First-principles data

## diamond-cubic germanium [No. 227], Ga-In pair (Ga_Ge–In_Ge), M_tot = 1 μ_B at q = -1, M_tot = 0 μ_B at q = -2
HISS results
remark: the pair isn't bound at some charges; such values missed their lab check
reorganisation energy λ for q = -1, starting at the q = -2 equilibrium geometry: 0.17 eV
S_HR in charge state -1, from the geometry of charge state -2: 10
effective harmonic phonon energy of the q = -1 potential energy curve in the -1/-2 configuration coordinate diagram: 17 meV
reorganisation energy λ for q = -2, starting at the q = -1 equilibrium geometry: 0.20 eV
S_HR in charge state -2, from the geometry of charge state -1: 10
effective harmonic phonon energy of the q = -2 potential energy curve in the -1/-2 configuration coordinate diagram: 20 meV

## β-silicon nitride, Al-C pair (Al_Si–C_Si), M_tot = 0 μ_B at q = -1, M_tot = 1 μ_B at q = -2
r²SCAN results
remark: the pair isn't bound at some charges; from an extrapolated curve; such values missed their lab check
reorganisation energy λ for q = -2, starting at the q = -1 equilibrium geometry: 2.09 eV
S_HR in charge state -2, from the geometry of charge state -1: 48

## o-hafnium dioxide [No. 29], C at the O position (C_O), 4-fold Hf-coordinated O site, mean distance 2.18 Å, total magnetic moment 1 μB for q = -1 and 0 μB for q = -2
DD-r2SCAN results
remark: such values missed their lab check
reorganisation energy λ for q = -1, starting at the q = -2 equilibrium geometry: 1.08 eV
S_HR in charge state -1, from the geometry of charge state -2: 33
effective harmonic phonon energy of the q = -1 potential energy curve in the -1/-2 configuration coordinate diagram: 27 meV
reorganisation energy λ for q = -2, starting at the q = -1 equilibrium geometry: 1.11 eV
S_HR in charge state -2, from the geometry of charge state -1: 33
effective harmonic phonon energy of the q = -2 potential energy curve in the -1/-2 configuration coordinate diagram: 28 meV

## rutile stannic oxide, N at the O position (N_O), M_tot = 2 μ_B at q = +1, M_tot = 1 μ_B at q = 0
r²SCAN results
remark: one charge is never the lowest (negative U); one charge would lose its carrier to a band; such values missed their lab check
reorganisation energy λ for q = 0, starting at the q = +1 equilibrium geometry: 0.79 eV

## HfZrO4 [Pc], S on O's site, on the O site with 2 Hf + 2 Zr neighbours at a mean 2.19 Å, net spin 0 μB at charge +4 and 1 μB at charge +3, in a metastable form at charge +3
DD-r2SCAN results
remark: it has rearranged away from the named sites; one charge is never the lowest (negative U); an unsure charge correction; such values missed their lab check
reorganisation energy λ for q = +4, starting at the q = +3 equilibrium geometry: 2.89 eV
reorganisation energy λ for q = +3, starting at the q = +4 equilibrium geometry: 2.18 eV

## wurtzite AlN [P63mc], P on Al's site, net spin 0 μB at charge +2 and 1 μB at charge +1
HISS results
remark: one charge is never the lowest (negative U); such values missed their lab check
reorganisation energy λ for q = +2, starting at the q = +1 equilibrium geometry: 2.08 eV
S_HR in charge state +2, from the geometry of charge state +1: 30
effective harmonic phonon energy of the q = +2 potential energy curve in the +2/+1 configuration coordinate diagram: 67 meV
effective harmonic phonon energy of the q = +1 potential energy curve in the +2/+1 configuration coordinate diagram: 62 meV
luminescence band width at 0 K for capture of a hole by the defect with charge +1: 0.89 eV

## B1 magnesia, Cu at the Mg position (Cu_Mg), M_tot = 2 μ_B at q = +1, M_tot = 1 μ_B at q = 0
HISS results
remark: such values missed their lab check
reorganisation energy λ for q = +1, starting at the q = 0 equilibrium geometry: 1.22 eV
S_HR in charge state +1, from the geometry of charge state 0: 18
effective harmonic phonon energy of the q = +1 potential energy curve in the +1/0 configuration coordinate diagram: 62 meV
reorganisation energy λ for q = 0, starting at the q = +1 equilibrium geometry: 1.36 eV
S_HR in charge state 0, from the geometry of charge state +1: 19
effective harmonic phonon energy of the q = 0 potential energy curve in the +1/0 configuration coordinate diagram: 66 meV

## cubic zinc(II) selenide, Cr at the Zn position (Cr_Zn), M_tot = 3 μ_B at q = +1, M_tot = 4 μ_B at q = 0
r²SCAN results
remark: such values missed their lab check
reorganisation energy λ for q = +1, starting at the q = 0 equilibrium geometry: 0.26 eV
S_HR in charge state +1, from the geometry of charge state 0: 17
effective harmonic phonon energy of the q = +1 potential energy curve in the +1/0 configuration coordinate diagram: 14 meV
reorganisation energy λ for q = 0, starting at the q = +1 equilibrium geometry: 0.29 eV
S_HR in charge state 0, from the geometry of charge state +1: 18
effective harmonic phonon energy of the q = 0 potential energy curve in the +1/0 configuration coordinate diagram: 14 meV